First-principles data

A C atom (in C2HF3O2; bonded to 2 O and C, and to N of the surface) of reacted CF3COOH (inserted into a surface Si-N bond) on amorphous Si2N2O with 1.7 NH2, 3.4 OH and 3.4 NH per nm² (coverage 0.85 per nm²) was studied in PBEsol ΔSCF on r2SCAN+rVV10 geometries (remark: its lab check passed, but had no case like this; one small patch, and a learned potential made the glass; the surface is metastable, as it has a lower form; other products may be lower), where its core-level C 1s binding energy (from the vacuum level of the adsorbate-free surface, calibrated to one measured line) equals 294.63 eV.

Within DFT (r2SCAN), hexagonal wurtzite CdS (P6₃mc) containing 5.5×10²⁰ Al per cm³ on Cd sites, 2.78% of them (periodic neutral dopants, pristine r2SCAN+rVV10 cell) (remark: not checked against measurements) is found to have a change from spin-orbit coupling in the Fermi level's depth in the band (undoped host with as many electrons in rigid bands) of 0.000 eV.

Within r2SCAN with a full core hole, an O atom (neighbours Zn at 1.96 Å (which has 4 O), In at 2.18 Å (5 O), In at 2.19 Å (6 O), In at 2.20 Å (5 O); 2.42 Å from the defect) at an O vacancy (charge +2; the missing O was bonded to 2 In and 2 Zn; nearest metals Zn at 2.1 Å, In at 2.4 Å, Zn at 2.5 Å, In at 2.7 Å and In at 3.2 Å) in amorphous In-Zn mixed oxide with a molar In-to-Zn ratio of 2:1 (broadening = 1 eV, energy calibrated to expt. ZnO peak) (remark: such values missed their lab check; a learned potential made the glass) is found to have an onset of the O K-edge absorption (where the cross-section reaches 0.25 Mb) of 531.51 eV, a centroid of the O K-edge absorption (over 528 to 548 eV) of 538.50 eV, a peak energy of the O K-edge absorption (1st of 3 peaks) of 534.1 eV, a peak energy of the O K-edge absorption (2nd of 3 peaks) of 536.2 eV and a peak energy of the O K-edge absorption (3rd of 3 peaks) of 538.3 eV.

Sb migration by the interstitial mechanism in V2AlC in P63/mmc was studied in DFT (r2SCAN), where its magnetic moment of Sb (in the lowest state) equals 0 μB, its relaxation volume (in the lowest state) equals 20.9 Å³, its shortest Sb-V distance (in the lowest state) equals 2.71 Å and its shortest Sb-Al distance (in the lowest state) equals 2.96 Å.

Within DD-PBE0 on HSE06 geometries, Al on Zr's site next to N on O's site in HfZrO4 in Pc (polar orthorhombic phase, Hf and Zr in alternate (001) planes, charge +3, spin 1/2, on the O site with 1 Hf and 2 Zr at a mean 2.11 Å, about C1 symmetry, nucleus: Hf with 7 O at 2.06 to 2.30 Å, 3.1 Å from the atom with the most spin) is found to have a net spin on the atom (in its Voronoi cell) of 0.010 electrons.

Within r2SCAN+rVV10, the reaction In-O + H2S → In-SH + H-O of one molecule with one In-O bond in amorphous In2O3 (mean over 3 typical bonds) (remark: this method missed its lab check on reaction energies; a learned potential made the glass; the search is unsure in glasses with a metal; many such bonds gave no path; at some sites the attacked bond doesn't fully break; at some sites it includes a lasting rearrangement of the glass) is found to have a reaction energy (from the free gas and the empty glass, negative if favourable) of 2.24 eV.

a 4-atom Zn cluster on bare TiN(100) (unreacted with the surface) was studied in DFT (PBEsol) (remark: the same calculation in r2SCAN+rVV10 missed its lab check), where its energy of the heaped or upright form less the flat-lying form equals 0.35 eV.

The band of the Si-O stretch of OH bonded to Si (mixed with the bend of OH bonded to Si; motion of the slab's own bonds; the higher in wavenumber of 2 such; one mode per cell) at the reacting site before the step O-H* + SiMe3(NMe2) → O-SiMe2(NMe2)* + CH4 on amorphous SiO$_{2}$ with 4.1 OH/nm² (1.5 nm² surface cell) was studied in DFT (PBEsol) (remark: not checked against measurements; one small patch, and a learned potential made the glass; rough, from few k-points), where its infrared intensity (per cell, summed over both in-plane directions) equals 41 km/mol.

An O atom (bonded to 2 In and 2 Ga; 3.42 Å from the defect) at interstitial H (charge -1; as a hydroxyl; nearest metals Ga at 2.3 Å, Ga at 2.5 Å, In at 2.5 Å, Ga at 2.9 Å and In at 3.0 Å) in amorphous In-Ga mixed oxide with a molar In-to-Ga ratio of 1:2 was studied in HSE06 on r2SCAN geometries (remark: such values missed their lab check; a learned potential made the glass; metals trap two of the electrons, and in HSE06 such forms are almost never as stable as charge +1; includes a lasting rearrangement of the glass), where its quadrupole coupling C_Q of ¹⁷O equals 1.67 MHz.

gaseous AlCl(OH2) (name: aquachloroaluminium) was studied in binary-encounter-Bethe (BEB) theory on G0W0 levels//ωB97X-D3(BJ) (remark: not checked against measurements), where its electron-impact ionization rate coefficient (Maxwellian electrons, kT = 2 eV) equals 6.6e-16 m³/s, its electron-impact ionization rate coefficient (Maxwellian electrons, kT = 3 eV) equals 4e-15 m³/s, its electron-impact ionization rate coefficient (Maxwellian electrons, kT = 5 eV) equals 2e-14 m³/s and its electron-impact ionization rate coefficient (Maxwellian electrons, kT = 10 eV) equals 8.6e-14 m³/s.

Within optB86b-vdW on r2SCAN geometries, Y migration by the vacancy mechanism in ZrB2 in P6/mmm (on Zr's site, paired with a vacancy of Zr) (remark: not checked against measurements; may not be converged with the cell's size) is found to have a solute-vacancy binding energy (positive if they attract) of -0.15 eV.

Within PW6B95-D3(BJ)//ωB97X-D3(BJ), the reactant complex of the gas-phase ligand exchange TiH3I + SiH4 → TiH4 + SiH3I (singlet) (remark: not checked against measurements) is found to have an enthalpy at 298 K relative to the separated reactants of -45.2 kJ/mol.

Within DFT (r2SCAN), an O atom (bonded to 2 In, 1 Ga and 1 Zn; 2.45 Å from the defect) at an O vacancy holding one H (charge -1; as H on metal; the missing O was bonded to 2 In, 1 Ga and 1 Zn; nearest metals In at 1.8 Å, In at 2.2 Å, Ga at 2.4 Å, Zn at 2.8 Å and Zn at 3.4 Å) in amorphous InGaZnO_x (In/Ga/Zn molar ratio 2/1/3) (remark: such values missed their lab check; a learned potential made the glass; it may ionize in a larger cell; metals trap two of the electrons, and in HSE06 such forms are almost never as stable as charge +1; includes a lasting rearrangement of the glass; the sign means little, as η is near 1) is found to have a quadrupole coupling C_Q of ¹⁷O of -1.52 MHz and a field-gradient asymmetry η of 0.92.

A surface N atom (bonded to 3 Ga, and to Ti of the adsorbate; 0.1 Å below the adsorbate-free surface's top heavy atom; one of 2 alike) beside intact adsorbed TiCl4 on clean GaN(10$\bar{1}$0) (θ = 1.01 nm⁻²) was studied in PBEsol ΔSCF on r2SCAN+rVV10 geometries (remark: its lab check passed, but had no case like this; partly dissociated, with a bond stretched by over 18%), where its core-level N 1s binding energy (from the vacuum level of the adsorbate-free surface, calibrated to one measured line) equals 402.10 eV and its core-level N 1s binding-energy shift (relative to the substrate's own line) equals 0.02 eV.

Within HSE06//r2SCAN+rVV10, reconstructed hydroxylated tetragonal SrTiO$_{3}$(001) with SrO termination, μ2-OH bridging two Sr plus lattice OH, after substitution of 6.6 OH/nm² by F (1.21 nm² supercell) is found to have a highest occupied level of the slab's upper half (relative to vacuum) of -7.13 eV and a lowest unoccupied level of the slab's upper half (relative to vacuum) of -3.37 eV.

Within rev-vdW-DF2, substitutional Ta at the Mo site 4.6 Å below the Mo/Si-terminated (110) surface of tetragonal MoSi$_{2}$ is found to have a distance from Ta to the nearest Mo of 3.22 Å.

gaseous SiF2Br2 (name: dibromodifluorosilane) was studied in G0W0@ωB97X-D3(BJ)//ωB97X-D3(BJ) (remark: not checked against measurements), where its binding energy of occupied level 12 (counted from the highest, with levels of like energy grouped) equals 24.9 eV, its binding energy of occupied level 13 (counted from the highest, with levels of like energy grouped) equals 25.5 eV and its binding energy of occupied level 14 (counted from the highest, with levels of like energy grouped) equals 38.3 eV.

Within PBEsol on r2SCAN geometries, Ga diffusion by exchange with a vacancy in purple plague (AuAl$_{2}$) in Fm$\bar{3}$m, no. 225 (on the Al sublattice, in a pair with one Al vacancy) (remark: the same calculation in r2SCAN missed its lab check) is found to have an activation energy of diffusion at a fixed vacancy concentration of 0.89 eV.

C$_{i}$ in AlTi$_{2}$N in P6$_{3}$/mmc, no. 194 (most stable site, C takes a site of N and pushes that atom out, C next to 6 Ti, host N displaced off the lattice sites, C taken from diamond) was studied in DFT (r2SCAN) (remark: not checked against measurements; the lowest interstitial has a host atom off its site, which may take a high barrier to reach; in the undisturbed crystal it would dissolve less, bind to vacancies more strongly and perhaps move faster), where its solution energy (without zero-point energy) equals 0.35 eV.

The band of the bend of CH bonded to two C and Ru (mixed with the skeletal bend at CH bonded to two C and Ru; the 6th highest in wavenumber of 7 such; 11 modes per cell) at the reacting site after the step RuCp2 → C10H9Ru* + H* (RuCp2 dissociates at a C-H bond of a ring) on Ir(111) surface with a (2×2) overlayer of O in fcc hollows at 0.25 ML coverage (1.0 nm² surface cell) was studied in DFT (PBEsol) (remark: such values missed their lab check in r2SCAN+rVV10; the product may have lower forms), where its harmonic wavenumber (intensity-weighted mean) equals 831 cm-1.

Within r2SCAN ΔSCF on r2SCAN+rVV10 geometries, a surface Al atom (bonded to 8 Al, and to Cl of the adsorbate; 0.1 Å above the adsorbate-free surface's top heavy atom) beside reacted ClF3 (split into Cl (on Al) and 3 × F (on Al)) on bare (111)-oriented aluminum surface (θ = 0.91 nm⁻²) (remark: its lab check passed, but had no case like this; other products may be lower) is found to have a core-level Al 2p3/2 binding energy (from the Fermi level, calibrated to one measured line) of 73.05 eV, a core-level Al 2p3/2 binding-energy shift (relative to the substrate's own line) of 0.40 eV, an initial-state part of the Al 2p3/2 shift (relative to the substrate's own line) of 0.48 eV and a final-state (screening) part of the Al 2p3/2 shift (relative to the substrate's own line) of -0.08 eV.

the product complex of the gas-phase silylation Rh(EtCp)(cod) + SiH4 → Rh(SiH3)(cod) + EtCpH (singlet; EtCpH: 1-ethylcyclopentadiene, cod: 1,5-cyclooctadiene) was studied in r2SCAN-D4//ωB97X-D3(BJ) (remark: not checked against measurements), where its enthalpy at 298 K relative to the separated reactants equals 32.4 kJ/mol.

A Ga atom (bonded to 4 O; 3.82 Å from the defect) at interstitial H (charge +1; as a hydroxyl; nearest metals Ga at 2.4 Å, Zn at 2.5 Å, Ga at 3.0 Å, Ga at 3.1 Å and Ga at 3.2 Å) in amorphous Ga-Zn mixed oxide with a molar Ga-to-Zn ratio of 5:1 was studied in DFT (r2SCAN) (remark: not checked against measurements; a learned potential made the glass; without the cell's charged background, about 0.2 eV higher per unit of positive charge; with the core hole its sign may differ), where its initial-state Ga 1s binding-energy shift (relative to its element's mean in the defect-free film) equals -0.27 eV and its initial-state Ga 1s binding-energy shift (relative to the same atom without the defect) equals 0.07 eV.

Within RPBE, lattice diffusion of S in Rh (remark: the same calculation in r2SCAN missed its lab check) is found to have an energy of the substitutional S above the most stable state of S there of 0.00 eV, an energy of the pair of substitutional S and a vacancy on Rh sites above the most stable state of S there of 1.12 eV and an energy of the S interstitial or interstitialcy above the most stable state of S there of 0.73 eV.